Ge₅HfN₈ [R3̄m, No. 166]; mBJ; conduction-band effective mass 0.22 mₑ
cubic BaZrO3 [Pm-3m], +0.75% uniaxial strain along [001]; PBE; conduction-band effective mass 0.50 mₑ
InAl₂Sb₃ [P3m1, No. 156]; LDA; conduction-band effective mass 0.04 mₑ
ZnWO4 [P2/c], +2% biaxial strain in the (100) plane, other dimensions held; PBE; conduction-band effective mass 1.29 mₑ
gamma-CuBr [F-43m]; r²SCAN; conduction-band effective mass 0.19 mₑ; vs expt.: electron mass 0.2 m_e (zincblende)
SiGe₅N₈ [R3̄m, No. 166]; PBEsol; conduction-band effective mass 0.40 mₑ
ZnCdSeTe [Pmm2, No. 25]; PBEsol; conduction-band effective mass 0.06 mₑ
LaScO3 [P3m1]; PBE; conduction-band effective mass 1.04 mₑ
Pb₂ZrSnO₆ [Pmm2, No. 25]; r²SCAN; conduction-band effective mass 0.35 mₑ
GaAlBN₃ [P3m1, No. 156], at 4.5 GPa; GLLB-SC; conduction-band effective mass 0.37 mₑ
GaAlN₂ [Cm, No. 8], under uniaxial strain of +0.5% in the [010] direction; PBEsol; conduction-band effective mass 0.25 mₑ
RbScTiO₄ [I4mm, No. 107]; PBE (remark: doubtful); conduction-band effective mass 1.31 mₑ